{"formula": "Sc4C", "sg": "P-3m1", "case": "(10-11) surface, ending in Sc over Sc and C", "xc": "r2SCAN meta-GGA", "tensile surface stress averaged over directions [N/m]": 1.5}
{"formula": "zinc-blende gallium monoarsenide", "case": "diffusion of the Be_Ga-V_Ga complex, -4 charge state", "xc": "RPA+ on HSE06's orbitals", "remark": "The guest and the vacancy have formal charges of one sign, so they may repel, and be kept together only by the definition; this method missed its lab check", "migration barrier (in all three dimensions) [eV]": 2.05}
{"formula": "Ga₃AlSb₄", "sg": "P4̄3m", "case": "self-trapped hole", "xc": "r²SCAN+rVV10", "remark": "no self-trapped carrier was found", "trapping energy [eV]": 0.00}
{"formula": "ErCu₄Al₈", "sg": "I4/mmm", "case": "dilute Ta solute", "xc": "r2SCAN meta-GGA", "remark": "it replaces Al", "heat of solution at saturation [eV]": 1.81, "change of volume [Å³ per solute atom]": 4.4}
{"formula": "2H-MoS2", "sg": "P63/mmc", "case": "Re on Mo's site, in the growth that favours it most", "xc": "r²SCAN+rVV10 with HSE06 band edges", "formation energy with Fermi level in mid gap [eV]": 0.72}
{"formula": "Y₂ScN₃", "sg": "P3̄m1", "case": "(101̄2) surface, Y₂ScN₃ termination above Y₂ScN₃", "xc": "r2SCAN meta-GGA", "tensile surface stress averaged over directions [N/m]": 2.7}
{"formula": "β-gallia", "case": "F_O–V_Ga complex", "xc": "r2SCAN meta-GGA", "transition level above valence band (+1/0) [eV]": 0.16, "transition level above valence band (0/-1) [eV]": 0.47, "transition level above valence band (-1/-2) [eV]": 1.28}
{"formula": "ZnIn₂SnP₄", "sg": "I4̄2m", "case": "(110) surface, P termination above 2 In and, on the other side, ZnSnP₂ termination above P", "xc": "r2SCAN meta-GGA", "mean surface energy [J/m²]": 0.76, "empty surface states below conduction bottom [eV]": 0.21, "mean tensile surface stress averaged over directions [N/m]": 0.4}
{"formula": "tetragonal monostrontium ruthenate", "sg": "I4/mcm", "case": "dilute Nb solute", "xc": "r2SCAN meta-GGA", "remark": "it replaces Ru; with a chemical potential of -1.12 eV for the replaced atom", "heat of solution from its element [eV]": -7.68}
{"formula": "Ba₃(CO₃)Cl₄", "sg": "Pnma", "case": "(011) surface, 2 Cl termination above Ba", "xc": "r2SCAN meta-GGA", "surface energy [J/m²]": 0.28}
{"formula": "Cu₈SiSe₆", "sg": "Pmn2₁", "case": "P_Si center", "xc": "r²SCAN with HSE06 band edges", "remark": "By its imaginary polar vibration the perfect crystal would distort at 0 K, and these numbers are for the undistorted form", "transition level above valence band (+1/-1) [eV]": 0.96, "transition level below conduction band (+1/-1) [eV]": 0.33}
{"formula": "SrSiN2", "sg": "P21/c", "case": "Sm on Sr's site", "xc": "r²SCAN with HSE06 band edges", "zero phonon line (hole capture at charge 0) [eV]": 3.10, "relaxation energy (hole capture at charge 0) [eV]": 0.82, "mean phonon energy (hole capture at charge 0) [meV]": 58, "lower bound on the Huang Rhys factor (hole capture at charge 0)": 14.2, "classical barrier to nonradiative capture (hole capture at charge 0) [eV]": 1.58, "emission peak if radiative (hole capture at charge 0) [eV]": 2.28}
{"formula": "SrAu₂Al₂", "sg": "P4/nmm", "case": "(001) surface, Al termination above 2 Au and, on the other side, Sr termination above Au", "xc": "r2SCAN meta-GGA", "mean surface energy [J/m²]": 1.04, "mean tensile surface stress averaged over directions [N/m]": 0.3}
{"formula": "BiIrS", "sg": "P2₁3", "case": "Br_S center, at the defect's most favorable μ limit", "xc": "r²SCAN with HSE06 band edges", "remark": "further charges may be stable", "formation energy with Fermi level at valence band top (charge +1) [eV]": 0.78, "formation energy with Fermi level at valence band top (charge 0) [eV]": 2.17}
{"formula": "2H-aluminium nitride", "case": "S_N–Si_Al complex", "xc": "HSE06 hybrid DFT", "net spin moment (charge +2) [μB]": 0, "net spin moment (charge +1) [μB]": 1, "net spin moment (charge 0) [μB]": 0}
{"formula": "Zr₂Fe₃Ge", "sg": "P6₃/mmc", "case": "(0001) surface, Ge termination above Zr and, on the other side, Zr termination above 3 Fe", "xc": "r2SCAN meta-GGA", "mean surface energy [J/m²]": 2.28, "mean tensile surface stress averaged over directions [N/m]": 3.5}
{"formula": "VO (vanadium(II) oxide)", "sg": "Pmmn", "case": "(101) surface, VO termination above VO, from the bulk band edges", "xc": "r²SCAN+U", "electron affinity [eV]": -0.05}
{"formula": "Sn₅O₂(PO₄)₂", "sg": "P1̄", "case": "(010) surface, O termination above O and 2 Sn", "xc": "r2SCAN meta-GGA", "tensile surface stress averaged over directions [N/m]": 0.1}
{"formula": "La₂Rh₃Ir", "sg": "R3̄m", "case": "(0001) surface, Ir termination above La and, on the other side, La termination above 3 Rh", "xc": "r2SCAN meta-GGA", "mean surface energy [J/m²]": 1.74, "mean tensile surface stress averaged over directions [N/m]": 3.2}
{"formula": "La₂ZrS₅", "sg": "Pnma", "case": "(001) surface, 3 S termination above S, Zr, La₂S, La₂S, Zr, S, 3 S and 2 S, from the bulk band edges", "xc": "r2SCAN meta-GGA", "electron affinity [eV]": 4.50}
{"formula": "Cd₃BeS₄", "sg": "I4̄2m", "case": "Sᵢ center, at the defect's most favorable μ limit", "xc": "r²SCAN with HSE06 band edges", "formation energy with Fermi level in mid gap [eV]": 1.60}
{"formula": "HgTe (mercury(II) telluride)", "sg": "P3₂21", "case": "Hg_Te center, at the defect's most favorable μ limit", "xc": "r²SCAN+rVV10 with HSE06 band edges", "formation energy with Fermi level in mid gap [eV]": 0.81}
{"formula": "Y₂Cu₂O₅", "sg": "Pna2₁", "case": "neutral V_O center, 4a site (0.12, 0.35, 0.16), O-rich conditions", "xc": "r2SCAN meta-GGA", "formation energy [eV]": 3.28}
{"formula": "Ge₂ON₂", "sg": "Cmc2₁", "case": "Nᵢ center", "xc": "HSE06 hybrid DFT", "remark": "further charges may be stable", "transition level above valence band (+3/+1) [eV]": 1.04, "transition level below conduction band (+3/+1) [eV]": 3.39, "transition level above valence band (+1/0) [eV]": 1.09, "transition level below conduction band (+1/0) [eV]": 3.34, "transition level above valence band (0/-1) [eV]": 4.04, "transition level below conduction band (0/-1) [eV]": 0.39}